With PBE0-D3(BJ), we obtain for gaseous InH2(OSiMe3) a total dipole moment of 1.65 D, an energy of the highest occupied molecular orbital of -7.56 eV, a calculated E_LUMO − E_HOMO of 5.92 eV, an E_ZPVE of 332.3 kJ mol⁻¹, a standard-state entropy at 298 K of 441 J/(mol K) and an ω of the strongest IR band (harmonic) of 975 cm⁻¹.
Calculations on a pair of neutral Ga and Se atoms in vacuum (lowest state found, positive when the dipole vector (− to +) points toward Se) with scalar-relativistic r2SCAN yield an electric dipole moment at an internuclear distance of 1.2 Å of 0.20 D, an electric dipole moment at an internuclear distance of 1.3 Å of -0.11 D, an electric dipole moment at an internuclear distance of 1.4 Å of -0.43 D, an electric dipole moment at an internuclear distance of 1.5 Å of -0.75 D, an electric dipole moment at an internuclear distance of 1.6 Å of -1.07 D and an electric dipole moment at an internuclear distance of 1.8 Å of -1.71 D.
With PBE0-D3(BJ), we obtain for gaseous SnCl4(thf) (thf: tetrahydrofuran) a total dipole moment of 6.43 D, an energy of the highest occupied molecular orbital of -8.69 eV, a calculated E_LUMO − E_HOMO of 6.04 eV, an E_ZPVE of 326.5 kJ mol⁻¹, a standard-state entropy at 298 K of 502 J/(mol K) and an ω of the strongest IR band (harmonic) of 386 cm⁻¹.
Calculations on gaseous Hf(nPr)(NMe2)3 with PBE0-D3(BJ) yield a total dipole moment of 1.29 D, an energy of the highest occupied molecular orbital of -6.00 eV, a calculated E_LUMO − E_HOMO of 5.70 eV, an E_ZPVE of 881.8 kJ mol⁻¹, a standard-state entropy at 298 K of 627 J/(mol K) and an ω of the strongest IR band (harmonic) of 2969 cm⁻¹.
Calculations on gaseous Y(EtCp)2 (name: bis(ethylcyclopentadienyl)yttrium) with ωB97M-V without VV10//ωB97X-D3(BJ) yield a permanent electric dipole moment of 0.51 D.
Calculations on gaseous SiH3SiH2F with ωB97X-D3(BJ) yield a magnitude of the dipole moment of 1.31 D.
Calculations on gaseous Ga(MeCp) with PBE0-D3(BJ) yield a total dipole moment of 0.37 D, an energy of the highest occupied molecular orbital of -6.61 eV, a calculated E_LUMO − E_HOMO of 6.29 eV, an E_ZPVE of 291.3 kJ mol⁻¹, a standard-state entropy at 298 K of 351 J/(mol K) and an ω of the strongest IR band (harmonic) of 804 cm⁻¹.
With PBE0-D3(BJ), we obtain for gaseous VCl4 a total dipole moment of 0.00 D, an energy of the highest occupied molecular orbital of -8.09 eV, a calculated E_LUMO − E_HOMO of 3.28 eV, an E_ZPVE of 14.8 kJ mol⁻¹, a standard-state entropy at 298 K of 364 J/(mol K) and an ω of the strongest IR band (harmonic) of 490 cm⁻¹.
With rev-vdW-DF2, we obtain for gaseous Ru(C5H6ClO2)3 (C5H6ClO2 has SMILES CC(=O)C(Cl)=C(C)[O-]) (from the crystal with space group C2/c, 2 formula units per primitive cell, hypothetical packing copied from the Fe analogue) a dipole moment magnitude of 0.18 D and a ⟨Ru–O⟩ of 1.995 Å.
Calculations on gaseous CrO2HEt (name: ethylhydridodioxochromium) with ωB97M-V without VV10//ωB97X-D3(BJ) yield a permanent electric dipole moment of 4.93 D.
With ωB97M-V without VV10//ωB97X-D3(BJ), we obtain for gaseous Pd(OAc)2 (name: bis(acetato)palladium) a permanent electric dipole moment of 0.17 D.
Calculations on an isolated pair of neutral Mn and Au atoms (lowest electronic state found, positive if the Au end is positive) with scalar-relativistic r2SCAN yield an electric dipole moment at an internuclear distance of 1.3 Å of 1.13 D, an electric dipole moment at an internuclear distance of 1.4 Å of 0.30 D, an electric dipole moment at an internuclear distance of 1.5 Å of -0.03 D, an electric dipole moment at an internuclear distance of 1.6 Å of -0.08 D, an electric dipole moment at an internuclear distance of 1.8 Å of -0.48 D and an electric dipole moment at an internuclear distance of 2 Å of -0.95 D.
Calculations on gaseous ScCl2(SMe) with PBE0-D3(BJ) yield a total dipole moment of 2.00 D, an energy of the highest occupied molecular orbital of -7.48 eV, a calculated E_LUMO − E_HOMO of 4.74 eV, an E_ZPVE of 108.2 kJ mol⁻¹, a standard-state entropy at 298 K of 393 J/(mol K) and an ω of the strongest IR band (harmonic) of 455 cm⁻¹.
Calculations on a pair of neutral Nb and Ir atoms in vacuum (lowest state found, positive when the dipole vector (− to +) points toward Ir) with scalar-relativistic r2SCAN yield an electric dipole moment at an internuclear distance of 0.8 Å of -3.84 D, an electric dipole moment at an internuclear distance of 0.9 Å of -4.01 D, an electric dipole moment at an internuclear distance of 1 Å of -4.18 D, an electric dipole moment at an internuclear distance of 1.1 Å of -4.33 D, an electric dipole moment at an internuclear distance of 1.2 Å of -2.38 D and an electric dipole moment at an internuclear distance of 1.3 Å of -0.66 D.
With PBE0-D3(BJ), we obtain for gaseous ZrF4(NH2Me) a total dipole moment of 5.44 D, an energy of the highest occupied molecular orbital of -9.41 eV, a calculated E_LUMO − E_HOMO of 8.68 eV, an E_ZPVE of 198.7 kJ mol⁻¹, a standard-state entropy at 298 K of 420 J/(mol K) and an ω of the strongest IR band (harmonic) of 647 cm⁻¹.
Calculations on gaseous Ir(CH2CHCH2)(SiH2Cl)Cl(CO)2 with ωB97X-D3(BJ) yield a magnitude of the dipole moment of 4.80 D.
With ωB97M-V without VV10//ωB97X-D3(BJ), we obtain for gaseous In(SiCl3)Cl2 (name: dichloro(trichlorosilyl)indium) a permanent electric dipole moment of 2.15 D.
Calculations on a pair of neutral Cr and Xe atoms in vacuum (lowest state found, positive when the dipole vector (− to +) points toward Xe) with scalar-relativistic r2SCAN yield an electric dipole moment at an internuclear distance of 2.2 Å of 3.40 D, an electric dipole moment at an internuclear distance of 2.4 Å of 3.08 D, an electric dipole moment at an internuclear distance of 2.6 Å of 2.66 D, an electric dipole moment at an internuclear distance of 2.8 Å of 2.21 D, an electric dipole moment at an internuclear distance of 3 Å of 1.77 D and an electric dipole moment at an internuclear distance of 3.25 Å of 1.27 D.
Calculations on a pair of neutral Ga and Zr atoms in vacuum (lowest state found, positive when the dipole vector (− to +) points toward Zr) with scalar-relativistic r2SCAN yield an electric dipole moment at an internuclear distance of 0.3 Å of -0.25 D, an electric dipole moment at an internuclear distance of 0.35 Å of 0.21 D, an electric dipole moment at an internuclear distance of 0.4 Å of 3.30 D, an electric dipole moment at an internuclear distance of 0.45 Å of 3.79 D, an electric dipole moment at an internuclear distance of 0.5 Å of 3.15 D and an electric dipole moment at an internuclear distance of 0.6 Å of 3.57 D.
With ωB97M-V without VV10//ωB97X-D3(BJ), we obtain for gaseous Ti(NCO)(OMe)3 (name: (isocyanato)trimethoxotitanium) a permanent electric dipole moment of 5.31 D.
Calculations on gaseous Zn(C11H22N2OPS)2 (C11H22N2OPS has SMILES CC(C)P([S-])(=NC(=O)N1CCCC1)C(C)C) (from the crystal with space group P-1, 2 formula units per primitive cell) with rev-vdW-DF2 yield a dipole moment magnitude of 3.76 D, a harmonic frequency of the softest vibrational mode of 6 cm⁻¹, a ⟨Zn–O⟩ of 1.976 Å and a ⟨Zn–S⟩ of 2.306 Å.
Calculations on gaseous CaO (name: calcium monoxide) with ωB97M-V without VV10//ωB97X-D3(BJ) yield a permanent electric dipole moment of 9.67 D.
Calculations on a pair of neutral Ca and Ga atoms in vacuum (lowest state found, positive when the dipole vector (− to +) points toward Ga) with scalar-relativistic r2SCAN yield an electric dipole moment at an internuclear distance of 1.8 Å of -1.23 D, an electric dipole moment at an internuclear distance of 2 Å of -2.14 D, an electric dipole moment at an internuclear distance of 2.2 Å of -3.17 D, an electric dipole moment at an internuclear distance of 2.4 Å of -3.98 D and an electric dipole moment at an internuclear distance of 2.6 Å of -4.55 D.
With ωB97X-D3(BJ), we obtain for gaseous NH2 a magnitude of the dipole moment of 1.95 D.